Computed values

Within r²SCAN, MnFe3Si2 [P-3m1] is found to have a ρ of 7.27 g cm⁻³, a cohesive energy of 4.65 eV per atom and an electronic density of states at the Fermi level N(EF) of 0.425 per eV per atom. Within r²SCAN, CoOs3Si6 [P-4c2] is found to have a V/N of 13.5 Å³/atom. Mn3Os2Si [Immm] was studied in r²SCAN, where its largest atom-resolved magnetic moment equals 3.59 μ_B, its magnetisation μ0M equals 0.01 T, its absolute spin polarisation at the Fermi level equals 45 % and its min(E_non-FM) − EFM equals -201 meV per magnetic atom. Co10Te3 [P6_3/mmc] was studied in r2SCAN, with faces that a learned potential relaxed and DFT didn't, where its energy of formation of a 5 nm nanocrystal based on surface slabs optimised with an ML potential instead of DFT equals 0.258 eV per atom. Within r²SCAN, Ga2AlSe3 [P-3c1] is found to have a ρ of 4.31 g cm⁻³, a decomposition energy ΔEd (compound minus competing phases) of 11 meV per atom and a cohesive energy of 3.56 eV per atom. Nb5VGe5 [I222] was studied in r²SCAN, where its modulus of elasticity in shear equals 96 GPa and its E equals 245 GPa. Within PBE0, Ba7Ca8Pd(O2)16 [P1] (no spin) is found to have a computed band-gap energy of 2.97 eV. GaAl6Sb7 [R3] was studied in HSE06, where its computed band-gap energy equals 1.70 eV. Hf3Zr3Os4Hg3 [I4mm] was studied in r²SCAN, where its formation energy from the elements equals -0.52 eV per atom. Within r²SCAN, Y6Mg5Si4 [Immm] is found to have a largest atom-resolved magnetic moment of 0.23 μ_B, a magnetisation μ0M of 0.02 T, an absolute spin polarisation at the Fermi level of 19 % and a min(E_non-FM) − EFM of 15 meV per magnetic atom. Within r²SCAN, Nb4V6Pt5B18 [P-3m1] is found to have a ρ of 9.57 g cm⁻³, a decomposition energy ΔEd (compound minus competing phases) of 97 meV per atom, a cohesive energy of 6.51 eV per atom and an electronic density of states at the Fermi level N(EF) of 0.52 per eV per atom. When MoO3 (orthorhombic, Pnma) is measured, the formation enthalpy is -745 kJ/mol (298 K). Within r²SCAN, molybdenum trioxide (MoO3) [P2_1] is found to have a formation energy from the elements of -2.05 eV per atom. Within r²SCAN, CuSc4Nb5O20 [P2/c] is found to have a modulus of elasticity in shear of 69 GPa and an E of 184 GPa. Within r²SCAN, Pd3Au8In [P3m1] is found to have a formation energy from the elements of -0.14 eV per atom. Within HSE06, KBaAgGeTe4 [I222] is found to have a computed band-gap energy of 0.66 eV. Ga3MoTe5 [P312] was studied in HSE06, where its computed direct band gap equals 1.54 eV and its computed fundamental gap including spin–orbit effects equals 1.12 eV.